DFT results

We ran DFT (LDA) on Cd4SSeTe2 (space group P3m1) (remark: doubtful: it includes the strain energy of another functional's geometry) and found that its ΔEf is -0.4 eV/atom. We ran DFT-PBEsol on InGaAs2 (space group Cm) (ordered, space group Cm, 56% unlike pairs) and found that its ΔEf is -0.2 eV/atom.